Calculated properties

Crystal & Case & Functional & Length of the new aluminum–oxygen bond in the reaction product [Å] \\
\hline
α-cristobalite SiO$_2$(101) slab with 4.9 single Si–OH groups per square nanometer of surface & reaction O-H* + AlMe2Cl → O-AlMe2* + HCl (first ligand exchange), slab area 1.63 nm² per cell & r2SCAN+rVV10 & 1.75 \\